## 2H-aluminum nitride, molybdenum incorporated on the aluminum sublattice, charge -1, spin 2, about C1 symmetry, nucleus: Al with 4 N at 1.82 to 1.91 Å, 3.21 Å from the atom with the most spin
PBEsol on HSE06 geometries results
²⁷Al nuclear quadrupole coupling constant (NQCC): -4.72 MHz
atomic spin population (Voronoi partitioning): 0.040 electrons

## α-alumina (No. 167), zirconium–gallium defect pair (Zr_Al–Ga_Al), charge 0, spin 1/2, about C1 symmetry, nucleus: Al with 6 O at 1.84 to 2.01 Å, 3.5 Å from the atom with the most spin
r2SCAN on HSE06 geometries results
remark: this charge is never the stable one
²⁷Al nuclear quadrupole coupling constant (NQCC): -5.83 MHz
atomic spin population (Voronoi partitioning): 0.005 electrons